First-principles data

We ran r2SCAN on an Al–N defect pair (Al(La)–N(O)) in A-lanthanum oxide (defect charge +4, O site with CN = 4, C1 point symmetry) and found that its average distance between the defect N atom and 2 neighboring O atoms is 1.353 Å, its average distance between the defect Al atom and 3 neighboring O atoms is 1.763 Å and its total spin moment m_spin is 1 Bohr magnetons.
We ran PBEsol at r²SCAN's lattice on N on O's site next to Sr on Hf's site in HfZrO4 (space group Pc) (polar orthorhombic phase, Hf and Zr in alternate (001) planes, charge +2, at a 3-fold site of O, C1 symmetry) and found that its average distance between the defect N atom and 2 neighboring O atoms is 1.348 Å.